compound  symmetry  system  method  remark  result
MoNi2Si3  R3m  Sb substituting for Si (site 2 of 3), 1 in 12  r²SCAN  -  substitution energy 1.48 eV
Mg2HgZnSe4  I-42m  (100) surface, 5.9 Å film  r²SCAN  -  ionization potential 6.01 eV
Nb3WC4  R-3m  (11-20) surface, 7.8 Å film  r2SCAN+SOC  -  work function 3.94 eV
(001)-oriented tetragonal ordered Zr<sub>0.6</sub>Ti<sub>0.4</sub>N surface  #139  11.1 Å film  HSE06  doubtful  density of states within about 0.2 eV of the Fermi level 0.360 states/eV per atom
orthorhombic Ta<sub>3</sub>Cr<sub>2</sub>Mn  #65  -  r²SCAN  -  volume 14.5 Å³ per atom
(10-11)-oriented ζ-V<sub>4</sub>C<sub>3</sub> surface  -  5.0 Å film  HSE06  -  density of states within about 0.2 eV of the Fermi level 0.372 states/eV per atom
rhombohedral Sc<sub>2</sub>N  #166  neutral point defect V<sub>N</sub> (site 2 of 2), 24-atom cell  r²SCAN  -  density of states within about 0.4 eV of the Fermi level 0.867 states/eV per atom
(010)-oriented orthorhombic Cu<sub>2</sub>SnS<sub>3</sub> surface  #44  11.4 Å film  HSEsol  -  theoretical band gap 0.81 eV
D022 VAl<sub>3</sub>  #139  point defect Au<sub>V</sub>, 11.1% Au  r²SCAN  -  density of states within about 0.4 eV of the Fermi level 0.273 states/eV per atom
triclinic Ti<sub>4</sub>CO<sub>5</sub>  #2  neutral point defect V<sub>O</sub> (site 1 of 3), 30-atom cell, from the pure elements  PBEsol  -  defect formation energy 5.35 eV
orthorhombic In<sub>2</sub>GaP<sub>3</sub>  #25  neutral point defect V<sub>In</sub> (site 1 of 3), 24-atom cell, from the pure elements  PET-OMat-S (machine-learned potential)  -  defect formation energy 3.95 eV
(010)-oriented monoclinic ScPb<sub>2</sub>BiO<sub>6</sub> surface  #14  11.7 Å film  r2SCAN+rVV10  -  ionization potential 6.02 eV